Calculated properties

Pb4S2SeTe (C2/m); PBE (remark: doubtful); mean electron mass: 0.14 electron masses
C6 Hf2 Si3 Ti1 (P31m); PBE (remark: doubtful); mean electron mass: 0.36 electron masses
diboron trioxide (R-3c), two-dimensional structure, number of layers: 2; rev-vdW-DF2; mean electron mass: 0.60 electron masses
Cs1 Hg1 S3 Y1 (Cmcm); r²SCAN; mean electron mass: 0.37 electron masses
diantimony trisulfide (P-3m1), two-dimensional structure, 1 ML; rev-vdW-DF2; mean electron mass: 0.16 electron masses
W3MoS8 (Imm2); PBE+D3(BJ) (remark: doubtful); mean electron mass: 0.55 electron masses
O6 Pb1 Sn1 Ti1 Zr1 (Imm2); PBEsol (remark: doubtful); mean electron mass: 0.90 electron masses
ordered CdS0.5Te0.125Se0.375 (P3m1); PBEsol+D3(BJ); mean electron mass: 0.07 electron masses
ordered Sn0.0625Ge0.0625Si0.875 (Amm2); TPSS (remark: doubtful); mean electron mass: 0.30 electron masses
In2TeSe (R3m), sheet, 1 layer; LDA (VWN); mean electron mass: 0.16 electron masses
tin(IV) oxide (P63mc), two-dimensional structure, 1 ML; r2SCAN+D3(BJ); mean electron mass: 0.35 electron masses
CuGaW2O8 (C2/c); LDA; mean electron mass: 1.73 electron masses
Cd4 Hg1 Mg1 S2 Se4 (Cm); r²SCAN; mean electron mass: 0.12 electron masses
In3AlO6 (Cm); PBEsol; mean electron mass: 0.23 electron masses
In3 S1 Se2 (Cm); r2SCAN+D3(BJ); mean electron mass: 0.14 electron masses
AlNbO4 (Cmc21); PBE; mean electron mass: 2.48 electron masses
ordered ScAl0.5In0.5O3 (R3); PBEsol; mean electron mass: 0.49 electron masses
Bi1 S3 Sb1 (Cm), two-dimensional structure, number of layers: 2; r2SCAN+D3(BJ); mean electron mass: 0.32 electron masses
Hf3 S4 Se2 (C2/m); PBE+D3(BJ) (remark: doubtful); mean electron mass: 0.51 electron masses
N4 Pb1 Si2 (Pm); PBE+D3(BJ); mean electron mass: 0.38 electron masses
Pt1 S2 Se2 Sn1 (C2/m), two-dimensional structure, number of layers: 3; r2SCAN+rVV10+SOC (remark: doubtful); mean electron mass: 0.53 electron masses
Mo1 Se1 Te1 (P-3m1), two-dimensional structure, number of layers: 2; LDA; mean electron mass: 0.60 electron masses
dicopper sulfate (Fddd), two-dimensional structure, number of layers: 3; vdW-DF2; mean electron mass: 0.64 electron masses
Sc4In2AlGaN8 (Fmm2); PBEsol (remark: doubtful); mean electron mass: 0.75 electron masses